* MgPb3S2Se2 (space group R-3m), (10-10) slab, film 4.7 angstroms in thickness: AM05 (remark: doubtful: it includes the strain energy of another functional's geometry) specific surface energy 0.3 J/m²
* ScAlGe (space group P4/nmm), (100) surface, 3.9 Å film: HISS (remark: doubtful: it includes the strain energy of another functional's geometry) specific surface energy 1.3 J/m²
* V4FeGe3 (space group I4/mcm), (1 0 1) slab, film 8.5 angstroms in thickness: r²SCAN (remark: doubtful) specific surface energy 1.7 J/m²
* Nb2CrFe3 (space group P63/mmc), (10-10) slab, film 8.3 angstroms in thickness: PBEsol specific surface energy 3.2 J/m²
* Y6Bi3TeSe2 (space group C2/m), (0 1 0) slab, film 6.4 angstroms in thickness: r2SCAN+SOC specific surface energy 1.0 J/m²
* Mg2PtPd3 (space group Cmmm), (010) surface, 18.2 Å film: r2SCAN+SOC specific surface energy 1.4 J/m²
* TiNb3 (space group Fm-3m), (1 1 0) slab, film 4.6 angstroms in thickness: r²SCAN specific surface energy 2.1 J/m²
* V2IrTe6 (space group C2/m), (010) surface, 4.0 Å film: MACE-MPA-0 (machine-learned potential) specific surface energy 0.4 J/m²
* MnCo5Ga4 (space group P4/mmm), (1 1 0) slab, film 6.0 angstroms in thickness: r²SCAN (remark: doubtful: the cell isn't fully relaxed) specific surface energy 1.8 J/m²
* SrRu2SiP (space group I4mm), (1 0 0) slab, film 8.2 angstroms in thickness: PBEsol specific surface energy 1.9 J/m²
* CoNi2Zn (space group I4/mmm), (1 0 0) slab, film 5.3 angstroms in thickness: r²SCAN specific surface energy 2.0 J/m²
* monoclinic wolframite scandium niobate, (1 1 0) slab, film 7.3 angstroms in thickness: HSE06 specific surface energy 1.3 J/m²